1. HfCl4 adsorbed on Ge(100)-(2×1), with one SH and one H on each dimer, and every SH on the same side of the row, coverage 0.78 per nm², intact: r2SCAN+rVV10 sum of the net atomic Bader charges over the adsorbate -0.14 e, adsorption-induced vacuum level shift 0.84 eV
2. Ti(OMe)4 adsorbed on amorphous Al2O3 with 7.2 OH per nm², molecularly adsorbed at 0.90 per nm²: r2SCAN+rVV10 (remark: one small patch, and a learned potential made the glass; the surface is metastable, as it has a lower form) sum of the net atomic Bader charges over the adsorbate -0.01 e, adsorption-induced vacuum level shift -0.60 eV
3. MoH2 adsorbed on Si-terminated Mo3Si(110): rev-vdW-DF2 Bader net charge Q_ads -0.41 e, ΔΦ (after minus before adsorption) at one adsorbate per 1.35 nm² -0.08 eV, wavenumber of the stiffest harmonic adsorbate mode 1426 cm⁻¹
4. SiMe3(OMe) adsorbed on bare θ-TaN(0001), ending in Ta, molecularly adsorbed at 1.12 per nm²: r2SCAN+rVV10 (remark: the surface is metastable, as it has a lower form; at best metastable, as a reacted form is lower in r2SCAN+rVV10) sum of the net atomic Bader charges over the adsorbate -0.42 e, ΔΦ_ads -1.52 eV
5. CN adsorbed on silicon-terminated CoSi₂(111) after deposition of 16.1 at./nm² of silicon, slab area 1.12 × 10⁻¹⁴ cm² per cell: rev-vdW-DF2 Bader net charge Q_ads -0.83 e, work-function difference between the surface with and without the adsorbate 0.64 eV, wavenumber of the stiffest harmonic adsorbate mode 2174 cm⁻¹
6. adsorbed AlCl₃ on the hydroxylated (1̄11) surface of monoclinic ZrO₂, with 4.5 bridging OH groups per nm², molecularly adsorbed at 0.75 per nm²: r2SCAN+rVV10 (remark: a bond of the surface opens) sum of the net atomic Bader charges over the adsorbate 0.10 e, adsorption-induced vacuum level shift 1.15 eV
7. bis(hexafluoroacetylacetonato)copper adsorbed on α-cristobalite SiO2(101) with 4.9 single silanols per nm², coverage 0.61 per nm², intact: r2SCAN+rVV10 sum of the net atomic Bader charges over the adsorbate -0.06 e, adsorption-induced vacuum level shift 0.04 eV, adsorbate magnetic moment, Hirshfeld spin analysis, magnitude 0.99 Bohr magnetons
8. cyclo[CCCHCHCH] adsorbed on Mo/N-terminated β-Mo2N(001): rev-vdW-DF2 Bader net charge Q_ads -1.16 e, ΔΦ (after minus before adsorption) at one adsorbate per 1.08 nm² -0.01 eV, wavenumber of the stiffest harmonic adsorbate mode 3102 cm⁻¹
9. Hf(OiPr)4 adsorbed on Si(100)-(2×1), with one OH and one H on each dimer, and every OH on the same side of the row, molecularly adsorbed at 0.42 per nm²: r2SCAN+rVV10 sum of the net atomic Bader charges over the adsorbate 0.02 e, adsorption-induced vacuum level shift -0.20 eV
10. hexafluoroacetylacetone (enol) adsorbed on hydroxylated hexagonal La2O3(0001), with 10.0 OH per nm², molecularly adsorbed at 0.83 per nm²: r2SCAN+rVV10 (remark: one of several forms of this termination; the surface is metastable, as it has a lower form; a bond of the surface opens) sum of the net atomic Bader charges over the adsorbate -0.43 e, adsorption-induced vacuum level shift 1.34 eV
11. Ta(NtBu)(NEt2)3 adsorbed on bare monoclinic HfO2(-111), molecularly adsorbed at 0.57 per nm²: r2SCAN+rVV10 sum of the net atomic Bader charges over the adsorbate 0.07 e, adsorption-induced vacuum level shift -0.75 eV
12. adsorbed CH₃N on Al/Ni-terminated NiAl(110): rev-vdW-DF2 Bader net charge Q_ads -1.32 e, ΔΦ (after minus before adsorption) at one adsorbate per 0.94 nm² -0.35 eV, wavenumber of the stiffest harmonic adsorbate mode 2974 cm⁻¹
13. CH2CHCC adsorbed on Cu(111): rev-vdW-DF2 Bader net charge Q_ads -0.47 e, ΔΦ (after minus before adsorption) at one adsorbate per 0.9 nm² -0.68 eV, wavenumber of the stiffest harmonic adsorbate mode 3143 cm⁻¹
14. ZnEt2 adsorbed on a free monolayer of MoS2, coverage 0.72 per nm², intact: r2SCAN+rVV10 sum of the net atomic Bader charges over the adsorbate 0.00 e, adsorption-induced vacuum level shift -0.05 eV
15. MoCl on C/Mo(110) at an C precoverage of 5.3 atoms/nm², slab area 1.12 × 10⁻¹⁴ cm² per cell: rev-vdW-DF2 (remark: the surface itself rearranges; the layer rearranges into a higher form than its reference, and a lower one may exist; the layer has a lower arrangement that the search missed) Bader net charge Q_ads 0.40 e, work-function difference between the surface with and without the adsorbate -0.39 eV, wavenumber of the stiffest harmonic adsorbate mode 317 cm⁻¹
16. adsorbed Co(CO)(NO) on Co/Si-terminated CoSi(100): rev-vdW-DF2 Bader net charge Q_ads -0.54 e, ΔΦ (after minus before adsorption) at one adsorbate per 1.17 nm² 0.48 eV, wavenumber of the stiffest harmonic adsorbate mode 1991 cm⁻¹
17. Al(NMe2)3 adsorbed on bare C54-TiSi2(001), molecularly adsorbed at 0.64 per nm²: r2SCAN+rVV10 (remark: the thin slab distorts; the surface is metastable, as it has a lower form) sum of the net atomic Bader charges over the adsorbate -0.04 e, ΔΦ_ads -0.62 eV
18. SiMe2(NMe2)2 adsorbed on hydroxylated rutile SnO2(110), with 4.7 terminal OH and 4.7 bridging OH per nm², molecularly adsorbed at 0.78 per nm²: r2SCAN+rVV10 sum of the net atomic Bader charges over the adsorbate 0.09 e, adsorption-induced vacuum level shift -0.67 eV
19. cyclo[C(CH₂CH₂)CHCHCHCHCH] surface species on ruthenium (101̄5): rev-vdW-DF2 Bader net charge Q_ads -0.44 e, ΔΦ (after minus before adsorption) at one adsorbate per 1.35 nm² -0.60 eV, wavenumber of the stiffest harmonic adsorbate mode 3089 cm⁻¹
20. Zr(NMe2)4 adsorbed on bare bixbyite Y2O3(111), molecularly adsorbed at 0.52 per nm²: r2SCAN+rVV10 sum of the net atomic Bader charges over the adsorbate -0.17 e, adsorption-induced vacuum level shift -0.25 eV
21. cyclo[CH₂CH₂CH₂CH₂CH] on the Si termination of PtSi(011) (axis setting b < a < c): rev-vdW-DF2 Bader net charge Q_ads -0.58 e, ΔΦ (after minus before adsorption) at one adsorbate per 1.58 nm² -0.34 eV, wavenumber of the stiffest harmonic adsorbate mode 2990 cm⁻¹
22. Rh(211) with adsorbed CCHCHCCHCHC: rev-vdW-DF2 Bader net charge Q_ads -0.91 e, ΔΦ (after minus before adsorption) at one adsorbate per 1.07 nm² -0.64 eV, wavenumber of the stiffest harmonic adsorbate mode 3020 cm⁻¹
23. C2H2 adsorbed on bare Ir(111), coverage 0.98 per nm², intact: r2SCAN+rVV10 (remark: some Bader basins are ill defined) sum of the net atomic Bader charges over the adsorbate -0.31 e
24. AlMe3 adsorbed on Co(0001), with a full layer of H in fcc hollows, molecularly adsorbed at 1.19 per nm²: r2SCAN+rVV10 sum of the net atomic Bader charges over the adsorbate -0.01 e, ΔΦ_ads 0.22 eV, adsorbate magnetic moment, Hirshfeld spin analysis, magnitude 0.00 Bohr magnetons